Simulation summary

LDA predicts that a 2D form of ZrSnS4 (C2/m, No. 12) (1-layer) has an electron affinity of 5.62 eV.
MACE-MPA-0 (machine-learned potential) gives Cd2Hg2ZnSe5 (Cm, No. 8) a shear modulus (Hill average) of 14.34 GPa, a Young's modulus (Hill average) of 38.60 GPa, a highest zone-centre vibration of the computed cell of 188.2 cm⁻¹, a Poisson's ratio (Hill average) of 0.346, a longitudinal speed of sound in a polycrystal of 3.135 km/s and a transverse speed of sound in a polycrystal of 1.521 km/s.
LDA gives Y2IrNi (Amm2, No. 38) (remark: doubtful: it includes the strain energy of another functional's geometry) a formation energy of -0.62 eV per atom.
PBEsol predicts that the neutral Sr_La defect in Sr2La4Sn3O2 (I4/mmm, No. 139) (33-atom supercell, referenced to the pure elements) has a formation energy of 0.54 eV.
r²SCAN predicts that the Pt_Co defect (next to 7 Si and 1 V) in VCo2Si3 (R3m, No. 160) (1 out of 8) has a lattice constant a of 3.780 Å, a lattice constant c of 19.22 Å, a mean distance from the doped site to its 8 nearest neighbours of 2.476 Å and a change in volume per atom of 2.764 %.
PBEsol gives the (101) surface of Ru2Co2CuAl5 (P4/mmm, No. 123) (thickness t = 11.6 Å) a work function of 4.12 eV.
r²SCAN gives the (010) surface of FrZnI3 (Cmc2_1, No. 36) (thickness t = 7.4 Å) an ionization potential of 6.14 eV.
r2SCAN+SOC gives Ti13Mo13Si2C24 (P1) (middle pair) (remark: doubtful: it includes the strain energy of another functional's geometry) an interaction energy of the pair (negative for attraction) of -0.489 eV.
rev-vdW-DF2 gives the neutral Li_i defect in InAl2BN4 (P-42m, No. 111) (64-atom supercell, referenced to the pure elements) (remark: doubtful: it includes the strain energy of another functional's geometry) a formation energy of 1.49 eV.
r2SCAN+rVV10 gives the (10-10) surface of MnPtF6 (R-3, No. 148) (thickness t = 4.5 Å) (remark: not the ground state) a net magnetic moment of 0.46 μB per atom.
MACE-MPA-0 (machine-learned potential) gives NaCuC2 (P4/mmm, No. 123) a shear modulus (Hill average) of 22.20 GPa, a Young's modulus (Hill average) of 56.54 GPa, an elastic constant C11 of 42.27 GPa, an elastic constant C12 of 7.38 GPa, an elastic constant C13 of 8.32 GPa and an elastic constant C33 of 398.5 GPa.
HSE06 predicts that the (100) surface of Pb2Sn2S3Te (P-1, No. 2) (thickness t = 13.8 Å) (remark: doubtful: the cells may differ in a second way, such as a distortion that only some of them made, so their differences needn't come from the stated change) has a calculated smallest direct gap of 1.490 eV.
PBEsol predicts that the Li_Ga defect in Zr2GaC (R3m, No. 160) (1 out of 7) has a density of states within about 0.4 eV of the Fermi level of 0.516 states/eV per atom.
PBEsol predicts that RbNiInCl6 (P312, No. 149) (remark: doubtful) has a hole mass (harmonic mean over directions) of 3.595 m_e.
HSE06 gives LuO2 (C2/m) a shortest distance between two atoms of 1.443 Å.
HSE06 predicts that the (10-11) surface of Mg2Hf2Pt3 (R-3m, No. 166) (thickness t = 3.9 Å) (remark: doubtful: it includes the strain energy of another functional's geometry) has a surface energy of 1.74 J/m².
HSE06+D3(BJ) gives Ca2HFBr2 (P-4m2) an elastic constant C44 of 29.22 GPa, a Poisson's ratio (Hill average) of 0.222, a longitudinal speed of sound in a polycrystal of 4.093 km/s, a transverse speed of sound in a polycrystal of 2.447 km/s and an elastic Debye temperature of 303.3 K.
r²SCAN gives the Hf_Ti defect (14-fold site) in Ti3Ru (P4/mmm, No. 123) (1 out of 24) a lattice constant a of 3.065 Å, a lattice constant c of 6.777 Å, a mean distance from the doped site to its 14 nearest neighbours of 3.024 Å and a change in volume per atom of 0.922 %.
HSE06 predicts that the (100) surface of KLiMgO2 (C2/m, No. 12) (thickness t = 9.3 Å) has a surface energy of 0.74 J/m².
PBEsol gives the (101) surface of Mo2Ni (I4/mcm, No. 140) (thickness t = 3.7 Å) a density of states within about 0.2 eV of the Fermi level of 1.312 states/eV per atom.
LDA predicts that CeSbTe (P4/nmm) has a density of states within about 0.2 eV of the Fermi level of 3.469 states/eV per atom, a spin polarisation near the Fermi level of 83.30 % and a largest spin moment on one atom of 0.582 μB.
MACE-MPA-0 (machine-learned potential) gives Mg3MnSn2Br18 (P-1) a volume of 29.5 Å³ per atom.
PBEsol+DMFT gives Mn2N (P-31m, No. 162) a largest lasting moment of a d shell in the paramagnet of 1.667 μB and a largest instantaneous moment of a d shell of 2.547 μB.
r²SCAN gives InAgGa2S4 (I4/m, No. 87) (remark: doubtful) a refractive index at 589 nm of 2.838, an extinction coefficient at 589 nm of 0.402 and an extinction coefficient at 193 nm of 1.946.